First-principles data

cubic C2 Fe1 Ga1 Mn6 (Fm-3m) by MACE-MPA-0 (machine-learned potential) -> bulk modulus 130 GPa